DFT results

LaCu3O4 [Pm-3n], (211) surface by DFT-r2SCAN -> specific surface energy 0.75 J/m2
Bi6Mg5CaBa3 (21-31) surface [P31m, no. 157] by DFT-r2SCAN -> specific surface energy 0.44 J/m2
chalcopyrite copper aluminum telluride (102) surface by DFT-r2SCAN -> specific surface energy 0.45 J/m2
PtCo8 (110) surface [I4/mmm, no. 139] by DFT-r2SCAN -> specific surface energy 2.26 J/m2
hexagonal WSi2 [P6222], (10-12) surface by DFT-r2SCAN -> specific surface energy 2.01 J/m2
aluminium molybdate (01-12) surface [R-3, no. 148] by DFT-r2SCAN -> specific surface energy 0.35 J/m2
ReTaB (211) surface [Pmma, no. 51] by DFT-r2SCAN -> specific surface energy 3.60 J/m2
TlCuHfS3 [Pnma], (102) surface by DFT-r2SCAN -> specific surface energy 0.37 J/m2